- BiSbI6, 2D slab: GGA-PBEsol formation energy -0.63 eV/atom